Crystal, Symmetry, Case, Functional, Remark, Result
tetragonal Pt₅AgSi, #123, cell and coordinates from the r²SCAN meta-GGA, r2SCAN + SOC, -, mean Fermi velocity 5.30 ×10⁵ m/s
Ga/Ta co-doped orthorhombic Pbcn Hf₀.₅Zr₀.₅O₂ with 12.5% Ga and 12.5% Ta on the cation sites, -, "0 GPa, Hf₁₂Zr₁₂Ga₄Ta₄O₆₄ quasirandom supercell, single configuration", r2SCAN+rVV10, not checked against measurements, shortest edge of the pseudocubic cell 4.884 Å; middle edge of the pseudocubic cell 5.135 Å; longest edge of the pseudocubic cell 5.647 Å
aqueous [Ru(HO2)(OH)(H2O)4]²⁺, -, "octahedral, triplet, ligand bound by 1 O, protonated at O; ligand, in any protonation state: peroxide", ωB97M-V/SMD//B3LYP-D4 with 12 explicit outer waters, -, total intrinsic atomic orbital charge on the outer waters 0.79 e
amorphous SiO2 with 1.4 free OH per nm², -, "etch step (*O)3SiF + HF(g) + H2O(g) → (*O)2SiF2 + *OH + H2O(g) (HF breaking the Si-O back bond, with H2O as the proton's relay), at the Si that starts bonded to F at 1.58, O at 1.62, O at 1.64 and O at 1.66 Å, whose 1.66 Å bond breaks, 1.45 nm² cell", HSE06-D3(BJ)//r2SCAN+rVV10, "not checked against measurements; one patch of a glass that a learned potential made; one site of one small amorphous model; other bonds change too; the surface is metastable, as it has a lower form", reaction energy (from the separated reactants to the separated products) -1.88 eV; desorption energy of the gaseous product 0.48 eV
bare platinum(111), -, "reaction [C5H14NSi]* + HfCl4 → Cl* + [C5H14NSi]HfCl3* at a full inhibitor layer of (dimethylamino)trimethylsilane (bound by SiMe3(NMe2) → SiC5H14N* + ½ H2; 1.8 per nm²), 1.67 nm² surface unit cell", rev-vdW-DF2//r2SCAN+rVV10, not checked against measurements, reaction energy (from the separated reactants to the adsorbed products) -0.62 eV
a-InGaZnO₄, -, "In atom (neighbours O at 2.04, 2.06, 2.06 and 2.09 Å; nearest metal In at 2.97 Å; 2.52 Å from the defect) at an O vacancy (charge +2; the missing O was bonded to 2 In and 1 Ga; nearest metals Ga at 2.1 Å, In at 2.5 Å, In at 2.5 Å, Ga at 2.6 Å and Ga at 3.3 Å)", LAK ΔSCF on r2SCAN geometries, "not checked against measurements; a learned potential made the glass; without the cell's charged background, about 0.2 eV higher per unit of positive charge", core-level In 3d binding-energy shift (relative to its element's mean in the defect-free film) 0.33 eV
a-HfO₂ with a surface OH coverage of 6.7 per nm², -, "MoO2Cl2 adsorbed on a full inhibitor layer of butylphosphonic acid (bound by BuPO3H2 + OH* → PC4H10O3* + H2O; 3.3 per nm²), 1.19 nm² surface unit cell", transition-state theory on r2SCAN+rVV10, not checked against measurements; one patch of a glass that a learned potential made; the reference layer relaxed to a lower form; with estimated vibrations, Arrhenius activation energy of molecular desorption (400 °C) 0.68 eV; log10 of the prefactor of molecular desorption in s⁻¹ (400 °C) 17.8; log10 of the rate constant of molecular desorption in s⁻¹ (250 °C) 11.2; log10 of the rate constant of molecular desorption in s⁻¹ (400 °C) 12.7
gas-phase ligand exchange between RhCl(CO)₂ and AlH(CH₃)₂ to form RhH(CO)₂ and Al(CH₃)₂Cl, -, -, PBE0-D3(BJ)//ωB97X-D3(BJ), not checked against measurements, "transition-state enthalpy at 298 K (relative to the separated reactants, singlet path, step 2 of 2) -196.0 kJ/mol"